Calculated properties

| Compound | Space group | Case | Method | Remark | Result |
|---|---|---|---|---|---|
| CaCo$_{4}$P$_{2}$ | P4$_{2}$/mnm | Y-for-Ca substitution, 1 of 4 replaced | r²SCAN+SOC | - | density of states within about 0.4 eV of the Fermi energy 0.868 states/eV per atom |
| Ga$_{6}$Sn(101) | P4/nbm | 11.8 Å thick | mBEEF | doubtful | E$_{vac}$ − E$_{F}$ 4.3 eV |
| SrIn$_{5}$(10$\bar{1}$0) | P6/mmm | 9.0 Å thick | HSE06 | - | density of states within about 0.2 eV of the Fermi energy 0.367 states/eV per atom |
| HgZn3Te4 | Cm | (010) surface, 8.7 Å film | PBEsol | - | γ$_{surf}$ 0.3 J m-2 |